1. Al3Li (Pm-3m, #221), Al_Li antisite paired with an Li interstitial, most stable configuration found: PBEsol + dilute-defect thermodynamics (remark: not checked against measurements) E_f^eff (300 °C, stoichiometric) 2.17 eV, apparent activation energy of defect formation at 300 °C for a 0.2 at.% Al excess 2.15 eV, apparent activation energy of defect formation at 300 °C for a 0.2 at.% Li excess 2.19 eV
2. Ti5Si3 (P63/mcm, #193), vacancy on the Ti sublattice, multiplicity 4, site-symmetry group 3.2: RPBE + dilute-defect thermodynamics (remark: the same calculation in r2SCAN missed its lab check on diffusion in compounds) E_f^eff (300 °C, stoichiometric) 2.51 eV, apparent activation energy of defect formation at 300 °C for a 0.2 at.% Si excess 1.63 eV, apparent activation energy of defect formation at 300 °C for a 0.2 at.% Ti excess 3.06 eV
3. Al5W (P6322, #182), W-on-Al antisite, Wyckoff multiplicity 2, site symmetry 3.2, lowest such configuration found: r2SCAN + dilute-defect thermodynamics (remark: not checked against measurements) E_f^eff (300 °C, stoichiometric) 1.79 eV, apparent activation energy of defect formation at 300 °C for a 0.2 at.% Al excess 3.26 eV, apparent activation energy of defect formation at 300 °C for a 0.2 at.% W excess -0.01 eV
4. Mo3Al (Pm-3n, #223), Al self-interstitial, interstitial void site, not a split interstitial, lowest-energy configuration found: r2SCAN + dilute-defect thermodynamics (remark: not checked against measurements) E_f^eff (300 °C, stoichiometric) 7.26 eV, apparent activation energy of defect formation at 300 °C for a 0.2 at.% Al excess 6.23 eV, apparent activation energy of defect formation at 300 °C for a 0.2 at.% Mo excess 8.28 eV
5. RhSi (Pnma, #62), Rh self-interstitial, interstitial void site, not a split interstitial, lowest-energy configuration found: r2SCAN + dilute-defect thermodynamics (remark: not checked against measurements) E_f^eff (300 °C, stoichiometric) 3.31 eV, apparent activation energy of defect formation at 300 °C for a 0.2 at.% Rh excess 1.70 eV, apparent activation energy of defect formation at 300 °C for a 0.2 at.% Si excess 4.81 eV